Calculated properties

HSE06 predicts that monoclinic AlCu$_2$Se$_2$S (Cc) has a theoretical energy gap of 0.0 eV. r2SCAN gives monoclinic La$_2$IrSn$_3$ intermetallic (Cm) a density of states at the Fermi energy including spin-orbit interaction of 0.70 per eV per atom. r2SCAN+rVV10 predicts that monoclinic C$_{14}$H$_{15}$BrO$_3$ (P2$_1$) has a formation enthalpy of -0.2 eV atom⁻¹. r2SCAN predicts that orthorhombic titanium ruthenium oxide (TiRuO$_4$) (Cmmm) has a magnetic moment of 0.0 μB/atom. r2SCAN+rVV10 predicts that monoclinic C$_{18}$H$_{13}$FO$_2$ (P2$_1$) has a volume per atom of 9 Å³/atom. HSE06 gives Th3Sb4 (I-43d) a theoretical energy gap of 0.2 eV. HSE06 predicts that monoclinic calcium silver iridium fluoride (CaAg$_2$IrF$_8$) (P2/m) has a theoretical E$_g$^dir of 0.64 eV. r2SCAN gives the 237Np Mössbauer effect in monoclinic sodium chromium neptunium nitride (Na$_3$CrNp$_2$N$_6$) (C2/m) a δ(Np) relative to NpAl$_2$ of -49 mm/s. r2SCAN predicts that Zr2Rh4In3 (C2/m) has an average interband dielectric loss factor ε″ over the 800–2500 nm band of 25. r2SCAN gives tetragonal Sn$_8$Bi intermetallic (I4/mmm) a formation enthalpy of 0.2 eV atom⁻¹. r2SCAN gives rhombohedral SrAu$_4$Zn$_2$Al intermetallic (R-3m) a resistivity × MFP, worst axis of 26.3 ×10⁻¹⁶ Ω m². HSE06 predicts that Na3Bi2PuS6 (C2/m) has a theoretical energy gap of 2.7 eV. HSE06 gives Rb3NpO4 (P2/c) a theoretical E$_g$^dir of 3.03 eV. r2SCAN gives YNiGa6 (P4/mmm) a 4p orbital population per Ga atom (occupied states) of 2.2 and a mean energy of the filled gallium 4p states measured from the Fermi level of -4.17 eV. r2SCAN predicts that BaRu2Ga3 (Cmcm) has a bulk modulus B of 97 GPa. r2SCAN gives cubic HfTaTc$_2$ intermetallic (Fm-3m) a reflectance (λ = 450 nm) of 59 %, a reflectance (λ = 550 nm) of 52 %, a reflectance (λ = 633 nm) of 46 % and a reflectance (λ = 650 nm) of 43 %. r2SCAN shifted to the HSE06 gap predicts that monoclinic ReCs$_2$O$_2$F$_4$ (C2/m) has a long-wavelength refractive index of 1.72, an electronic part of the relative permittivity (ε$_{el}$) of 2.94, a real refractive index (589 nm) of 1.75, a birefringence Δn at long wavelengths of 0.363, a birefringence Δn at 589 nm of 0.406 and an Abbe number (ν$_d$) of 32. r2SCAN gives tetragonal Hf$_4$Co$_3$Ru intermetallic (I4/mmm) a magnitude of the spin contribution to the cobalt magnetic moment in the presence of SOC of 1.43 μ_B, a magnitude of the spin contribution to the ruthenium magnetic moment in the presence of SOC of 0.22 μ_B and a total spin moment (SOC included) of 2.99 μB per formula unit. r2SCAN gives tetragonal Ca$_2$Pd$_3$ZnAl$_4$ intermetallic (P-4m2) an average Bader volume of Ca of 14.1 Å3, an average Bader volume of Pd of 32.0 Å3, an average Bader volume of Zn of 21.9 Å3 and an average Bader volume of Al of 11.0 Å3. r2SCAN gives tetragonal Y$_5$GeSe$_4$ (I4/m) a real part of the dielectric function at 633 nm of 3.6 and an imaginary permittivity ε″ at 633 nm of 3.1. r2SCAN predicts that monoclinic Mg$_2$Cu$_3$Ga$_2$ intermetallic (C2/m) has a C$_{abs}$/V of a small sphere in water (400–700 nm) of 14 μm²/μm³ and a C$_{abs}$/V of a small sphere in water (700–1350 nm) of 4.1 μm²/μm³. r2SCAN + spin-orbit coupling predicts that monoclinic C$_{13}$H$_{20}$O$_5$ (P2$_1$) has a valence-band spin-splitting energy of 0.00 meV and a CB spin splitting of 0.00 meV. r2SCAN predicts that tetragonal Sc$_4$Mg$_3$In intermetallic (I4/mmm) has a principal EFG component V$_{zz}$ at the Sc site of 0.34 ×10²¹ V/m², an asymmetry parameter of the electric field gradient at Sc of 0.94, a Sc quadrupolar coupling magnitude of 1.83 MHz, a highest zero-field quadrupole resonance frequency of the Sc nuclei of 0.356 MHz, a principal EFG component V$_{zz}$ at the In site of -1.46 ×10²¹ V/m² and an asymmetry parameter of the electric field gradient at In of 0.00. r2SCAN gives orthorhombic Ca$_2$CuAl intermetallic (Amm2) a reflectance (λ = 450 nm) of 61 %, a reflectance (λ = 550 nm) of 60 %, a reflectance (λ = 633 nm) of 64 % and a reflectance (λ = 650 nm) of 67 %. r2SCAN predicts that orthorhombic PtGa$_3$ intermetallic (Cmcm) has a bulk modulus B of 117 GPa. r2SCAN+rVV10 predicts that monoclinic La$_4$CSeS$_2$ (P2/m) has a resistivity × MFP, worst axis of 33.5 ×10⁻¹⁶ Ω m². r2SCAN predicts that orthorhombic Zr$_5$Ru$_6$Al intermetallic (Immm) has a 4d orbital population per Zr atom (occupied states) of 2.9, a mean energy of the filled zirconium 4d states measured from the Fermi level of -2.79 eV, a 4d orbital population per Ru atom (occupied states) of 7.4, a mean energy of the filled ruthenium 4d states measured from the Fermi level of -2.49 eV, a 3p orbital population per Al atom (occupied states) of 2.2 and a mean energy of the filled aluminum 3p states measured from the Fermi level of -3.29 eV. r2SCAN gives hexagonal MnAuAl intermetallic (P6$_3$/mmc) an average partial charge on manganese by Bader partitioning of 0.70 e, an average partial charge on gold by Bader partitioning of -2.42 e and an average partial charge on aluminum by Bader partitioning of 1.71 e. r2SCAN gives orthorhombic Ba$_2$PtCuAl$_4$ intermetallic (Amm2) a shear modulus G of 32.2 GPa, an elastic modulus (E) of 80.8 GPa, a Poisson ratio (ν) of 0.26, a density of 5.52 g/cm³, a bulk modulus −V(∂P/∂V) of 53.9 GPa and a universal anisotropy index A^U of 0.78. r2SCAN + spin-orbit coupling gives tetragonal magnesium indium tin arsenide (MgIn$_2$SnAs$_4$) (I-42m) a SO split-off energy of 0.32 eV, a valence-band spin-splitting energy of 0.00 meV, a CB spin splitting of 0.00 meV and a conduction-band spin-splitting coefficient α of 0.05 eV Å. r2SCAN+rVV10 shifted to the HSE06 gap predicts that monoclinic thallium thulium yttrium telluride (Tl$_3$TmY$_2$Te$_6$) (C2/m) has a refractive index along the b axis at 589 nm of 3.43, an index of refraction along a at a wavelength of 589 nm of 3.43 and an index of refraction at 589 nm for light polarized perpendicular to the ab-plane of 3.52. r2SCAN gives hexagonal Ti$_3$C$_2$S (P6$_3$/mmc) an ε$_2$ at 0.5 eV excluding the intraband (Drude) term of 66, an ε$_2$ at 0.75 eV excluding the intraband (Drude) term of 49, an ε$_2$ at 1 eV excluding the intraband (Drude) term of 31, an ε$_2$ at 1.25 eV excluding the intraband (Drude) term of 28, an ε$_2$ at 1.5 eV excluding the intraband (Drude) term of 22 and an ε$_2$ at 2 eV excluding the intraband (Drude) term of 14.